According to PBEsol on HSE06 geometries, a pair made of F replacing C and a C vacancy in 4H-silicon carbide (4H polytype, charge +2, spin 1/2, on the quasi-cubic site of C and the quasi-cubic site of C, about C1 symmetry, nucleus: Si with 2 C at 2.01 to 2.04 Å and 3 Si at 2.35 to 2.65 Å, 2.65 Å from the atom with the most spin) (remark: the isotropic part lacks core polarization) has an isotropic ²⁹Si hyperfine coupling a of 36.0 MHz and an axial ²⁹Si hyperfine coupling b (A∥ = a + 2b) of -7.95 MHz. According to HSE06, an interstitial B atom in silicon (charge 0, spin 1/2, about Cs symmetry, nucleus: Si with 4 Si at 2.32 to 2.35 Å, 6.67 Å from the atom with the most spin) (remark: this charge is never the stable one; the isotropic part lacks core polarization) has an isotropic ²⁹Si hyperfine coupling a of -16.9 MHz and an axial ²⁹Si hyperfine coupling b (A∥ = a + 2b) of -1.90 MHz. At the PBEsol on HSE06 geometries level, B on Si's site next to interstitial H in Si2N2O in Cmc21 (charge -1, spin 1/2, about C1 symmetry, nucleus: Si with 1 O at 1.64 Å and 3 N at 1.71 to 1.74 Å, 2.82 Å from the atom with the most spin) (remark: this charge is never the stable one; the isotropic part lacks core polarization) shows an isotropic ²⁹Si hyperfine coupling a of -2.14 MHz and an axial ²⁹Si hyperfine coupling b (A∥ = a + 2b) of -0.50 MHz. According to HSE06, Cr replacing Si in alpha-quartz silica (charge -1, spin 3/2, about C2 symmetry, nucleus: Si with 4 O at 1.58 to 1.63 Å, 3.16 Å from the atom with the most spin, mean of 2 alike) (remark: the isotropic part lacks core polarization) has an isotropic ²⁹Si hyperfine coupling a of -7.28 MHz and an axial ²⁹Si hyperfine coupling b (A∥ = a + 2b) of -0.87 MHz. At the HSE06 level, an interstitial Pt atom in β-silicon nitride (charge +1, spin 1/2, about Ci symmetry, nucleus: Si with 4 N at 1.73 to 1.74 Å, 5.65 Å from the atom with the most spin, mean of 2 alike) (remark: the isotropic part lacks core polarization) shows an isotropic ²⁹Si hyperfine coupling a of -0.55 MHz and an axial ²⁹Si hyperfine coupling b (A∥ = a + 2b) of -0.18 MHz. At the HSE06 level, a pair made of B replacing Si and a Si vacancy in zinc-blende SiGe (an ordered alloy, charge 0, spin 1/2, about Cs symmetry, nucleus: Si with 4 Ge at 2.41 Å, 6.1 Å from the atom with the most spin) (remark: the isotropic part lacks core polarization) shows an isotropic ²⁹Si hyperfine coupling a of -10.0 MHz and an axial ²⁹Si hyperfine coupling b (A∥ = a + 2b) of -1.81 MHz.